Formula, Case, Method, Remark, Result
amorphous In-Ga-Zn oxide (In:Ga:Zn = 4:2:3), "O atom (bonded to 3 In and 1 Zn; 3.10 Å from the defect) at an O vacancy with one H 3.7 Å away (charge -1; as H on metal; the missing O was bonded to 1 In, 1 Ga and 2 Zn; the metals nearest to the vacant site are Zn at 1.6 Å, In at 2.0 Å, In at 2.2 Å, Zn at 2.3 Å and Ga at 3.0 Å)", LAK on r2SCAN geometries, "such values missed their lab check; a learned potential made the glass; it may ionize in a larger cell; metals trap two of the electrons, and in HSE06 such forms are almost never as stable as charge +1", NQCC C_Q for ¹⁷O 2.59 MHz
a-In-Ga-O (cation ratio In:Ga = 1:1), "O atom (bonded to 1 In and 2 Ga; to 3 Ga without the defect; 3.94 Å from the defect) at an O vacancy holding one H (charge -1; as H on metal; the missing O was bonded to 1 In and 2 Ga; nearest metals Ga at 1.7 Å, In at 2.0 Å, Ga at 3.0 Å, Ga at 3.5 Å and Ga at 3.5 Å)", r2SCAN, "such values missed their lab check; a learned potential made the glass; it may ionize in a larger cell; metals trap two of the electrons, and in HSE06 such forms are almost never as stable as charge +1; includes a lasting rearrangement of the glass", NQCC C_Q for ¹⁷O 3.99 MHz; η (EFG) 0.74
a-Ga-Zn-O (cation ratio Ga:Zn = 5:1), "O atom (bonded to 2 Ga and 1 Zn; 3.84 Å from the defect) at interstitial H (charge +1; as a hydroxyl; nearest metals Ga at 2.4 Å, Zn at 2.6 Å, Ga at 2.6 Å, Zn at 3.1 Å and Ga at 3.1 Å)", LAK on r2SCAN geometries, such values missed their lab check; a learned potential made the glass; includes a lasting rearrangement of the glass, NQCC C_Q for ¹⁷O 5.38 MHz
a-In-Zn-O (cation ratio In:Zn = 1:5), "O atom (bonded to 1 In and 3 Zn; 3.07 Å from the defect) at an O vacancy holding one H (charge -1; as H on metal; the missing O was bonded to 4 Zn; nearest metals Zn at 1.7 Å, Zn at 1.8 Å, Zn at 1.9 Å, Zn at 2.1 Å and Zn at 3.2 Å)", HSE06 on r2SCAN geometries, "such values missed their lab check; a learned potential made the glass; it may ionize in a larger cell; metals trap two of the electrons, and in HSE06 such forms are almost never as stable as charge +1; the sign means little, as η is near 1", NQCC C_Q for ¹⁷O 1.43 MHz
a-In-Ga-O (cation ratio In:Ga = 3:1), "O atom (bonded to 2 In and 1 Ga at 1.86 to 2.12 Å), quenched sample no. 7, free of defects", r2SCAN, such values missed their lab check; a learned potential made the glass, NQCC C_Q for ¹⁷O 6.45 MHz; η (EFG) 0.39
amorphous In-Ga-Zn oxide (In:Ga:Zn = 10:1:1), "O atom (bonded to 4 In at 2.11 to 2.48 Å), defect-free, quenched sample 7", HSE06 on r2SCAN geometries, such values missed their lab check; a learned potential made the glass, NQCC C_Q for ¹⁷O 2.16 MHz
amorphous In-Ga-Zn oxide (In:Ga:Zn = 2:3:1), "O atom (bonded to 1 In, 2 Ga and 1 Zn; 2.60 Å from the defect) at interstitial H (charge -1; as H on metal; nearest metals In at 1.9 Å, In at 1.9 Å, In at 2.8 Å, Ga at 3.0 Å and Ga at 3.1 Å)", LAK on r2SCAN geometries, such values missed their lab check; a learned potential made the glass; usually not the lowest form at this charge; includes a lasting rearrangement of the glass, NQCC C_Q for ¹⁷O -2.07 MHz
a-In-Ga-O (cation ratio In:Ga = 1:5), "O atom (bonded to 3 Ga; 3.23 Å from the defect) at an O vacancy (charge +2; the missing O was bonded to 3 Ga; nearest metals Ga at 2.1 Å, Ga at 2.5 Å, Ga at 2.8 Å, Ga at 3.1 Å and Ga at 3.2 Å)", HSE06 on r2SCAN geometries, such values missed their lab check; a learned potential made the glass, NQCC C_Q for ¹⁷O 5.17 MHz
a-In-Zn-O (cation ratio In:Zn = 5:1), "O atom (bonded to 3 In at 2.10 to 2.15 Å), quenched sample no. 7, free of defects", r2SCAN, such values missed their lab check; a learned potential made the glass, NQCC C_Q for ¹⁷O 2.73 MHz; η (EFG) 0.65
a-In-Zn-O (cation ratio In:Zn = 1:1), "O atom (bonded to 4 In; 3.13 Å from the defect) at an O vacancy (charge 0; the missing O was bonded to 4 In; nearest metals In at 1.4 Å, In at 2.0 Å, In at 2.4 Å, In at 2.5 Å and Zn at 3.3 Å)", HSE06 on r2SCAN geometries, such values missed their lab check; a learned potential made the glass, NQCC C_Q for ¹⁷O -1.09 MHz
a-In-Zn-O (cation ratio In:Zn = 1:3), "O atom (bonded to 3 In and 1 Zn; 3.58 Å from the defect) at an O vacancy holding two H (charge 0; as two H on metals; the missing O was bonded to 1 In and 3 Zn; nearest metals In at 2.0 Å, Zn at 2.1 Å, Zn at 2.1 Å, Zn at 2.3 Å and In at 3.3 Å)", r2SCAN, such values missed their lab check; a learned potential made the glass, NQCC C_Q for ¹⁷O 3.92 MHz; η (EFG) 0.35
a-In-Ga-O (cation ratio In:Ga = 1:2), "O atom (neighbours Ga at 1.80 Å (which has 4 O), Ga at 1.86 Å (5 O), In at 2.33 Å (6 O); 2.6 Å from the defect) at an O vacancy (charge 0; the missing O was bonded to 3 Ga; nearest metals Ga at 1.6 Å, Ga at 2.0 Å, Ga at 2.1 Å, In at 3.3 Å and Ga at 3.4 Å)", LAK on r2SCAN geometries, such values missed their lab check; a learned potential made the glass; includes a lasting rearrangement of the glass, NQCC C_Q for ¹⁷O -6.53 MHz; η (EFG) 0.59